formula, symmetry, case, functional, remark, result
sapphire (Al2O3), -, "Y_Al-Mg_Al, charge +1, spin 1, about C1 symmetry, nucleus: Y with 8 O at 2.07 to 3.04 Å, part of the defect, 3.11 Å from the atom with the most spin", PBEsol on HSE06 geometries, the isotropic part lacks core polarization, isotropic part of the ⁸⁹Y hyperfine tensor -6.44 MHz; anisotropic ⁸⁹Y hyperfine parameter b (A∥ = a + 2b) -2.86 MHz
aqueous cleavage of the Ti-N bond of Ti(NH2)3-NHTi(NH2)3 (a cluster model of a nitrogen-rich nitride of Ti) by HF with H3O⁺, -, "1 M pre-complexed etchant, +3 explicit H2O, new metal-ligand bond forms first", ωB97M-V/SMD//B3LYP-D4, "this method missed its lab check; includes the metal's uptake of water; the metal may hold too few waters; forms with a further bridge, which can be much lower, were left out", "INT electronic energy vs. separated reactants (non-water ligand added to metal, target bond unbroken) -699.2 kJ mol⁻¹; E_el(TS2, Ti–N cleavage) − E_el(separated reactants) -649.2 kJ mol⁻¹"
Ru(acac)3* → Ru(acac)2* + acac* on H-precovered Ru(10-15) (8.9 H/nm²), -, "1.69 nm² cell, acac: acetylacetonate", harmonic transition-state theory on r²SCAN+rVV10//rev-vdW-DF2, "the same calculation in rev-vdW-DF2 missed its lab check on clean surfaces' barriers; may be too fast, as any rise to the separated fragments isn't counted", "200 °C forward rate constant, log10(k/s⁻¹) 9.2; 300 °C forward rate constant, log10(k/s⁻¹) 9.9; 400 °C forward rate constant, log10(k/s⁻¹) 10.4; log10 of the probability of reaction per impinging gas molecule at 300 °C, provided the layer does not block it 0.0"
GaAs (F-43m) with Tl on 1.56% of the Ga sites (3.4×10²⁰ cm⁻³), -, "periodic array of neutral dopants, at the undoped r2SCAN lattice", DFT (r2SCAN), not checked against measurements, calculated change in E_g due only to the lattice strain from the dopants -0.038 eV
"fluorinated anatase TiO2(001) (4.7 nm⁻² terminal F) after O→F exchange of 1.6 O nm⁻², 2 F per O", -, 1.28 nm² supercell, HSE06//r²SCAN+rVV10, "a rebuilt layer, which a real surface needn't reach", HOMO level of the slab's upper half relative to vacuum -9.72 eV; conduction band minimum of the slab's upper half relative to vacuum -5.79 eV
4H-SiC, P63mc, "Cl on C's site next to interstitial C, on the hexagonal site of C, net spin 1 μB at charge 0 and 0 μB at charge -1", hybrid DFT (HSE06), it has rearranged away from the named sites, mass-weighted lattice relaxation ΔQ between the 0 and -1 charge states 0.81 amu^½ Å; largest single-atom relaxation between charge states 0 and -1 0.07 Å
HfO2/Si(001) interface, -, O atom (bonded to 3 Hf at 2.02 to 2.08 Å; 2.7 Å from the defect's centre; 3.5 Å into the amorphous HfO2 from the interface) at an O vacancy (charge +2; 5.3 Å into the amorphous HfO2 from the interface) in a stack, PBEsol ΔSCF on HSE06 geometries, atoms' shifts narrowly missed their lab check; one small model of the interface; includes a wider rearrangement of the stack; atoms move off their sites; the defect has rebonded away from its first site, final-state component of the O 1s CLS vs. the same atom in the defect-free cell 0.00 eV
a single In adatom at a B step (with a triangular microfacet) of Pt(111), -, -, r²SCAN+rVV10, this method missed its lab check on metal adatoms; the slab's magnetism may be an artefact, "adsorption energy at the step foot, relative to the free atom (negative = bound) -4.744 eV"
gas-phase Hhfac-elimination reaction Ir(hfac)(CO)2 + HCl → IrCl(CO)2 + Hhfac, -, "Hhfac: hexafluoroacetylacetone (enol), hfac: hexafluoroacetylacetonate", transition-state theory with Eckart tunneling on PW6B95-D3(BJ)//ωB97X-D3(BJ), the same calculation in ωB97M-V missed its lab check on rates, "log10 k at 100 °C (high-pressure limit, k in cm³ molecule⁻¹ s⁻¹) -24.1; log10 k at 200 °C (high-pressure limit, k in cm³ molecule⁻¹ s⁻¹) -21.7; log10 k at 300 °C (high-pressure limit, k in cm³ molecule⁻¹ s⁻¹) -20.1; log10 k at 400 °C (high-pressure limit, k in cm³ molecule⁻¹ s⁻¹) -19.0"
3C-SiC (F-43m) with Cd on 1.56% of the Si sites (7.6×10²⁰ cm⁻³), -, "periodic array of neutral dopants, at the undoped r2SCAN lattice, no spin-orbit coupling", LAK on r²SCAN geometries, not checked against measurements; the valence band edge is ill-defined, dopant-induced shift ΔE of the lowest-lying sublevel of the majority-spin valence-band edge -0.149 eV; spectral weight w of the lowest-lying sublevel of the majority-spin valence-band edge 67 %; energy shift on doping of the second-lowest component of the split valence band maximum in the majority-spin channel 0.318 eV; spectral weight of the second-lowest majority-spin level derived from the valence-band edge 30 %
amorphous In-Ga-Zn-O (In:Ga:Zn = 2:3:1), -, "O atom (bonded to 1 In and 2 Ga; 2.96 Å from the defect) at an O vacancy holding two H (charge +2; as one H on metal and a hydroxyl; the missing O was bonded to 1 In and 2 Ga; nearest metals Ga at 1.9 Å, In at 1.9 Å, Ga at 3.1 Å, Ga at 3.2 Å and Ga at 3.6 Å)", DFT (r2SCAN), "not checked against measurements; a learned potential made the glass; includes a lasting rearrangement of the glass; without the cell's charged background, about 0.2 eV higher per unit of positive charge; with the core hole its sign may differ", "ΔE_B(O 1s, initial state) with respect to the pristine-film O average 0.13 eV; O 1s binding energy shift in the initial-state approximation, relative to the same atom without the defect -0.15 eV"
Ni on the Al site at the coincidence interface between RuAl(110) and Ti-terminated TiN(111), -, "Al-site substitutional solute 1.3 Å off the interface plane, 1 solute per 1.64 nm², 13:21 surface-cell ratio, 11.3° in-plane rotation, TiN under 1.7% and -1.2% strain", DFT (r2SCAN), "not checked against measurements; an idealized interface, with no sites tried inside the TiN", E_seg relative to a substitutional site in bulk RuAl (negative if bound) -0.31 eV